DFT (r2SCAN) predicts that tetragonal Y2TaIr4Ge3 (space group P-4m2, No. 115) has an EFG Vzz (Y) of 2.02 ×10²¹ V/m², an EFG asymmetry parameter η at the Y site of 0.93, an EFG Vzz (Ta) of 2.45 ×10²¹ V/m², an EFG asymmetry parameter η at the Ta site of 0.00, an abs(CQ) for Ta of 187 MHz and a Ta NQR frequency ν_NQR (highest line) of 40.2 MHz. r²SCAN+rVV10 gives orthorhombic K2OsCOBr5 (space group Pnma, No. 62) a magnitude of ms(Os) with SOC of 0.40 μ_B.